With RPBE, we obtain for diffusion of the interstitial C along the (112)[1-10] symmetric tilt grain boundary in θ-CuAl2 (remark: not checked against measurements; some host atoms leave their sites in the lowest form) a segregation energy from the same defect in bulk CuAl2 (negative if bound) of -0.28 eV.